Computed values

1. gas-phase silylation reaction Si(CH₃)₄ + SiH₄ → CH₃Si(CH₃)₂SiH₃ + CH₄: transition-state theory with Eckart tunneling on r2SCAN-D4//ωB97X-D3(BJ) (remark: not checked against measurements) decadic logarithm of the reaction rate constant in cm³ per molecule per second at 100 °C in the high-pressure limit -54.8, decadic logarithm of the reaction rate constant in cm³ per molecule per second at 200 °C in the high-pressure limit -45.8, decadic logarithm of the reaction rate constant in cm³ per molecule per second at 300 °C in the high-pressure limit -39.9, decadic logarithm of the reaction rate constant in cm³ per molecule per second at 400 °C in the high-pressure limit -35.7